BiLu₂SbO₆ (space group R3), +0.5% biaxial strain in the (0001) plane / MS-B86bl (remark: doubtful) / strain energy 0.418 meV atom⁻¹ / average in-plane stress (σ_xx + σ_yy)/2 (tensile > 0) 0.984 GPa
Y₂LaNC₂ (space group P-3m1), -1% biaxial strain in the (0001) plane / PET-OMAD-S (machine-learned potential) / strain energy 2.481 meV atom⁻¹ / average in-plane stress (σ_xx + σ_yy)/2 (tensile > 0) -2.289 GPa
AlGa₄PAs₄ (space group R3m), -2.25% biaxial strain in the (0001) plane, other dimensions held / PET-OMat-S+D3(BJ) (machine-learned potential) / strain energy 12.99 meV atom⁻¹ / average in-plane stress (σ_xx + σ_yy)/2 (tensile > 0) -4.373 GPa
Sn₄PbMgSe₆ (space group P2/m), +2.4% shear strain between [001] and [010] / r2SCAN meta-GGA / strain energy 1.885 meV atom⁻¹ / shear stress component 0.941 GPa
Ag2HgSnS2Se2 (space group Fmm2), +2.4% biaxial strain in the (001) plane, other dimensions held / DFT-LDA / strain energy 10.98 meV atom⁻¹ / average in-plane stress (σ_xx + σ_yy)/2 (tensile > 0) 2.798 GPa
LiBiOSe (space group P4/nmm), -2.25% biaxial strain in the (001) plane / MS1 / strain energy 8.968 meV atom⁻¹ / average in-plane stress (σ_xx + σ_yy)/2 (tensile > 0) -3.913 GPa
diindium trioxide (In₂O₃) (space group C2/m), +3% uniaxial strain along [100] / PET-OMAD-S (machine-learned potential) / strain energy 3.460 meV atom⁻¹ / σ (uniaxial, tension positive) 1.428 GPa
Bi₂SrO₄ (space group C2/m), +1.5% biaxial strain in the (100) plane / r²SCAN+D3(BJ)-ATM / strain energy 2.199 meV atom⁻¹ / average in-plane stress (σ_xx + σ_yy)/2 (tensile > 0) 1.274 GPa
AlGaTeS (space group P3m1), -2.4% biaxial strain in the (0001) plane, other dimensions held / PET-OMAD-S+D3(BJ) (machine-learned potential) / strain energy 10.48 meV atom⁻¹ / average in-plane stress (σ_xx + σ_yy)/2 (tensile > 0) -3.071 GPa
zirconium orthogermanate (ZrGeO₄) (space group Cmmm), +1.5% biaxial strain in the (001) plane / WC / strain energy 5.471 meV atom⁻¹ / average in-plane stress (σ_xx + σ_yy)/2 (tensile > 0) 5.375 GPa
In₄TeSe₂S (space group Cm), -1.5% biaxial strain in the (100) plane / rVV10 / strain energy 2.978 meV atom⁻¹ / average in-plane stress (σ_xx + σ_yy)/2 (tensile > 0) -1.034 GPa
Ga₃InP₂As₂ (space group R3m), +3.38% shear strain between [0001] and [1-100] / r2SCAN meta-GGA / strain energy 3.259 meV atom⁻¹ / shear stress component 1.365 GPa